Simulation summary

Si (Fd-3m), ordered alloy with Ge on 1 of 8 Si sites, neutral Si7Ge cell of symmetry P-43m, in shear on (111) along [11-2], other stresses relaxed; RPBE (remark: not checked against measurements; earlier instabilities weren't tested); theoretical shear strength at the first true-stress peak 7.44 GPa; engineering shear strain γ$_{m}$ corresponding to the stress maximum 31.5 %; ideal shear strength change (τ$_{alloy}$ − τ$_{host}$)/τ$_{host}$ -4.6 %